Calculated properties

compound, space group, system, functional, remark, result, experiment
AlMgP2Rb, "P2/c, #13", -, DFT-HSE06, -, calculated band gap 2.29 eV, -
N12Nb2Re5W, "Cm, #8", -, DFT-r2SCAN, -, formation energy -0.36 eV per atom, -
F5ISc2, "P4/mmm, #123", -, DFT-r2SCAN, -, density 3.26 g/cm³; energy above competing phases 39 meV/atom; cohesive energy 5.46 eV/atom, -
AgCuMgSiTe4, "Pc, #7", -, r2SCAN+rVV10, -, "electron mass in the lightest direction 0.38 mₑ; electron mass in the heaviest direction 0.89 mₑ; electrons' distance to the next band at their edge 0.31 eV; electrons' least distance to the next band, among the states near their edge 0.05 eV; distance from the electrons' edge to the other spin's 0.00 eV; hole mass in the lightest direction 0.45 mₑ", -
Al, P-3m1, -, DFT-r2SCAN, -, bulk modulus 80 GPa, "Al (Fm-3m): bulk modulus 77 GPa (polycrystal, rolled)"
CoNi3O6, "Pc, #7", -, DFT-r2SCAN, -, density 6.24 g/cm³; energy above competing phases 6 meV/atom; cohesive energy 4.71 eV/atom, -
Cu2Al2Te3S, C2, (101) surface, r2SCAN+rVV10, -, surface energy 0.55 J/m², -
2H-CSi, -, -, a fit to the RPA's screening (on r2SCAN's bands), -, inverse range of the screening 1.43 Å⁻¹, -
Ca6O8Ti, "Fm-3m, #225", (211) facet, DFT-r2SCAN, "on (211), C next to Ca, H to Ca and O", barrier to splitting gaseous CH4 in r2SCAN 0.05 eV; barrier to splitting adsorbed CH4 in r2SCAN 0.32 eV; transition-state energy for splitting CH4 in r2SCAN 0.05 eV, -
Mg2N2Sr, "P-3m1, #164", (01-11) facet, DFT-r2SCAN, "on (01−11), O next to Sr, H to N", energy of H2O's fragments side by side in r2SCAN -2.21 eV, -
Pd2Se4Si, "I4/m, #87", -, rev-vdW-DF2, -, net magnetic moment 0.00 μB per atom, -
YBi22CuAl8O48, Pm, -, r2SCANh, -, calculated band gap with spin-orbit coupling 1.65 eV; density 8.06 g/cm³, -
La2SbSi, "Cmcm, #63", -, DFT-r2SCAN, -, shear modulus 31 GPa; Young's modulus 77 GPa, -
Mg22Y6Zr, "R3m, #160", -, DFT-r2SCAN, -, shear modulus 24 GPa; Young's modulus 60 GPa, -
AlPt8Si8Ti7, "F-43m, #216", -, DFT-r2SCAN, -, shear modulus 61 GPa; Young's modulus 165 GPa, -
Zr3TeO8, P-1, -, G0W0@r2SCAN (with r2SCAN's spin-orbit coupling added), -, calculated least direct gap by G0W0 with spin-orbit coupling 4.67 eV; calculated excess of the least direct gap over the band gap by G0W0 with spin-orbit coupling 0.09 eV, -
CuNiSnTi, "F-43m, #216", -, DFT-r2SCAN, -, formation energy -0.28 eV per atom, -
Al5Cd6Cu6GeS18, "Pm, #6", -, r2SCANh, -, formation energy -0.85 eV per atom, -
AgRa6S5, "P-3m1, #164", -, r2SCAN+rVV10, -, net magnetic moment 0.00 μB per atom, -
La3BeN3, P4/mmm, (210) surface, DFT-r2SCAN, -, work function 2.21 eV, -
C7K16N14O2Zn, "C2/m, #12", -, r2SCAN+rVV10, -, calculated band gap 3.33 eV, -
NbAu2, P6/mmm, -, BEEF-vdW, -, calculated band gap 0.00 eV, -
MoO7Zr2, "P21/c, #14", -, TASK, -, calculated excess of the least direct gap over the band gap in TASK 0.01 eV, -
Al8Co4Sc3, "Fm-3m, #225", -, DFT-r2SCAN, -, density 4.47 g/cm³; energy above competing phases 21 meV/atom; cohesive energy 4.50 eV/atom; states at Fermi level 0.43 per eV per atom, -